Simulation summary

A two-dimensional structure of Cl1 I1 Zr1 (C2/m) (layer count 1) was studied in revTPSS, where its electron affinity equals 3.45 eV. The (10-10) surface of BaY3Ru (P63/mmc) (20.2 Å film) was studied in r²SCAN, where its work function equals 2.70 eV. Within r²SCAN, MgAgCl3 (P21/m) is found to have a calculated band gap of 3.36 eV. Gold replacing silver in Ag1 K1 Se1 (P4/nmm) (site fraction 1/8) was studied in SOGGA (remark: doubtful), where its substitution energy equals 0.52 eV.